Computed values

According to r2SCAN ΔSCF, a metal with a share of the trapped electrons at interstitial H (charge -1; with two electrons trapped on metals) in amorphous indium-zinc oxide (1:2 In:Zn) (remark: not checked against measurements; a learned potential made the glass; most sites may ionize in a larger cell; some sites include a lasting rearrangement of the glass; most sites are probably less stable than at charge +1) has an intersite spread in the chemical shift of the In 3d photoelectron binding energy (1σ, restricted to the 9 sites where that atom is In) of 0.27 eV.
At the r2SCAN ΔSCF level, the nearest metal to an H on metal at interstitial H (charge -1) in amorphous multicomponent oxide with In, Ga and Zn cations in a mole ratio of 2:1:2 (remark: not checked against measurements; a learned potential made the glass; some sites aren't minima in HSE06; some sites include a lasting rearrangement of the glass; most sites probably have a lower form) shows an intersite spread in the chemical shift of the In 3d photoelectron binding energy (1σ, restricted to the 4 sites where that atom is In) of 0.25 eV.